First-principles data

PbSnO2, sheet, +1.5% uniaxial strain along a shortest lattice vector by DFT-PBEsol (remark: doubtful) => ionization potential (IP) 5.73 eV
cadmium manganese chloride (CdMnCl4), 2D form, +3.6% in-plane biaxial strain by DFT-PBEsol => ionization potential (IP) 6.33 eV
BiAsTa2O4S4, 2D form, same cell size and shape as BiPTa2O4S4 by DFT-HSE06 (remark: doubtful) => ionization potential (IP) 6.87 eV
GeSb2SeTe3, 2D form, -0.5% in-plane biaxial strain by DFT-PBE (remark: doubtful) => ionization potential (IP) 4.41 eV